r2SCAN+rVV10 shifted to the HSE06 gap predicts that CrPSeS3 in C2/m has a refractive index at 589 nm approximately along c* of 2.52, a refractive index along the b axis at 589 nm of 2.96 and a refractive index at 589 nm in a direction 3° from the a axis of 3.09.
r2SCAN shifted to the HSE06 gap + SOC predicts that K2Bi2SeS3 in P1 has a principal refractive index at 589 nm (18° from b) of 2.71, a refractive index at 589 nm in a direction 41° from the a axis of 3.31 and a refractive index at 589 nm at 15° to the c axis of 3.66.
r2SCAN+U shifted to the HSE06 gap gives NbWO5 in C2/c a n (E ∥ c, λ = 589 nm) of 2.54, a refractive index along the b axis at 589 nm of 2.71 and a n(589 nm) for E ⊥ bc of 3.15.
r2SCAN+rVV10 shifted to the HSE06 gap predicts that orthorhombic K2Hg3Ge2Se8 in Aea2, orthorhombic has an index of refraction for a-polarized light (589 nm) of 2.87, a refractive index along the b axis at 589 nm of 2.90 and a n (E ∥ c, λ = 589 nm) of 2.53.
r2SCAN shifted to the HSE06 gap predicts that monoclinic CaAsP in Cc, monoclinic has a refractive index at 589 nm in a direction 43° from the a axis of 3.61, a refractive index at 589 nm at 18° to the c axis of 3.89 and a refractive index along the b axis at 589 nm of 4.06.
r2SCAN+U shifted to the HSE06 gap gives tetragonal CrMoO4F in P4/nmm, tetragonal a no(589 nm) of 2.18 and a n (E ∥ c, λ = 589 nm) of 1.95.
r2SCAN shifted to the HSE06 gap predicts that orthorhombic TlVO2(TeO3) in Pna21, orthorhombic has an index of refraction for a-polarized light (589 nm) of 2.37, a refractive index along the b axis at 589 nm of 2.30 and a n (E ∥ c, λ = 589 nm) of 2.44.
r2SCAN+U shifted to the HSE06 gap gives rhombohedral CaFe2Sb2(PO4)6 in R-3, rhombohedral a no(589 nm) of 1.72 and a n (E ∥ c, λ = 589 nm) of 1.73.
r2SCAN shifted to the HSE06 gap predicts that orthorhombic SrPbGa4O8 in Imm2, orthorhombic has an index of refraction for a-polarized light (589 nm) of 1.92, a refractive index along the b axis at 589 nm of 1.95 and a n (E ∥ c, λ = 589 nm) of 1.92.
r2SCAN+rVV10 shifted to the HSE06 gap gives tetragonal BaAl2S4 in I422, tetragonal a no(589 nm) of 2.10 and a n (E ∥ c, λ = 589 nm) of 2.14.
r2SCAN+rVV10 shifted to the HSE06 gap gives RbLiY2Se4 in Cmcm an index of refraction for a-polarized light (589 nm) of 2.55, a refractive index along the b axis at 589 nm of 2.48 and a n (E ∥ c, λ = 589 nm) of 2.51.
r2SCAN+rVV10 shifted to the HSE06 gap predicts that monoclinic K2BaPaTe4 in P2/m, monoclinic has a refractive index at 589 nm at 36° to the c axis of 2.29, a refractive index along the b axis at 589 nm of 2.47 and a refractive index at 589 nm in a direction 17° from the a axis of 2.48.
r2SCAN shifted to the HSE06 gap gives orthorhombic RbNaY2F8 in Pmmm, orthorhombic an index of refraction for a-polarized light (589 nm) of 1.48, a refractive index along the b axis at 589 nm of 1.47 and a n (E ∥ c, λ = 589 nm) of 1.48.
r2SCAN+rVV10 shifted to the HSE06 gap predicts that Sr4GeI4 in C2/m has a refractive index along the b axis at 589 nm of 2.54, a refractive index at 589 nm at 7° to the c axis of 2.79 and a principal refractive index at 589 nm (axis close to the bc-plane normal) of 2.95.
r2SCAN shifted to the HSE06 gap predicts that orthorhombic Mg2(SeO3)F2 in Pnma, orthorhombic has an index of refraction for a-polarized light (589 nm) of 1.71, a refractive index along the b axis at 589 nm of 1.72 and a n (E ∥ c, λ = 589 nm) of 1.62.
r2SCAN shifted to the HSE06 gap + SOC gives trigonal Rb3I2Cl in P-3m1, trigonal a no(589 nm) of 1.69 and a n (E ∥ c, λ = 589 nm) of 1.70.